Simulation summary

- ordered Sn0.5Ge0.5F4 [C2/m]: r2SCAN+rVV10 magnetic moment 0.00 μB/atom
- Ti2RuAl [Pmma]: PBEsol E_form -0.50 eV/atom